{"compound": "Cs2CuF6", "space_group": "I4/mmm", "method": "r²SCAN shifted to the HSE06 gap", "computed onset above band gap [eV]": 0.09, "onset of direct absorption at 10 per μm [eV]": 3.56, "direct absorption at 589 nm [per μm]": 1.6, "efficiency of an ideal solar cell 0.5 μm thick by direct absorption [%]": 8.1}
{"compound": "AuZnSb₂", "space_group": "Cm", "method": "r²SCAN", "colour CIELAB (L*)": 82, "colour CIELAB (a*)": 0.00, "colour CIELAB (b*)": 0.00, "colour CIELAB (C*)": 1}